formula, symmetry, functional, result
MgIn, R-3m, DFT-r2SCAN, number of electrons in occupied 5s states per In atom 1.5; occupied In 5s band centre relative to E_F -5.15 eV; number of electrons in occupied 5p states per In atom 2.7; occupied In 5p band centre relative to E_F -2.87 eV
BaCu4SeS2, "P4/mmm, No. 123", DFT-r2SCAN, DOS effective mass m_d* of the conduction band 0.78 m_e; 300 K effective density of conduction-band states N_C 1.7e+19 cm^-3; energy difference between the first and second conduction bands 0.69 eV; effective hole mass 0.99 m_e; density-of-states mass m_d* for holes 4.3 m_e; effective valence band density of states (300 K) 2.2e+20 cm^-3
LuCuAs2, "P4/nmm, No. 129", DFT-r2SCAN, Lu 5d PDOS at E_F (states/eV/Lu atom) 0.13; Lu 4f PDOS at E_F (states/eV/Lu atom) 0.003; Cu 3d PDOS at E_F (states/eV/Cu atom) 0.10; As 4s PDOS at E_F (states/eV/As atom) 0.022; As 4p PDOS at E_F (states/eV/As atom) 0.24
Fe2Pt, I41/amd, DFT-r2SCAN, net magnetic moment μ 2.12 Bohr magnetons per atom
Y4Rh2IrCu, "P4/mmm, No. 123", DFT-r2SCAN, L* 72; colour parameter a* 9; b* 6; CIELAB chroma C* 11
Cr2Ni5Rh5, C2/m, DFT-r2SCAN, μ_Cr -2.60 Bohr magnetons
La11Mg9Ni4, Cmmm, DFT-r2SCAN, La 5d PDOS at E_F (states/eV/La atom) 1.24; La 4f PDOS at E_F (states/eV/La atom) 0.11; Ni 3d PDOS at E_F (states/eV/Ni atom) 0.29
CsCdAsO4, "R-3, No. 148", DFT-r2SCAN, distance to the convex hull 0.0 meV atom⁻¹; cohesive energy (E_coh) 3.92 eV/atom; ρ_calc 4.84 g cm⁻³
Bi2ZnF12, P-1, r²SCAN+rVV10, number of electrons in occupied 2p states per F atom 5.6; occupied F 2p band centre relative to the VBM -1.54 eV
Ta4VMo5, "P4/mmm, No. 123", DFT-r2SCAN, worst-axis ρ_0λ 8.52 ×10⁻¹⁶ Ω m²
Ba6IrPtAg2, "R3, No. 146", DFT-r2SCAN, number of electrons in occupied 5p states per Ba atom 6.0; occupied Ba 5p band centre relative to E_F -14.04 eV; number of electrons in occupied 5d states per Ir atom 8.9; occupied Ir 5d band centre relative to E_F -1.73 eV; number of electrons in occupied 5d states per Pt atom 9.5; occupied Pt 5d band centre relative to E_F -2.79 eV
Y5Te5S2, "C2/m, No. 12", r²SCAN+rVV10, real part of the dielectric function at 633 nm 8.4; imaginary relative permittivity (2nk) at 633 nm 1.4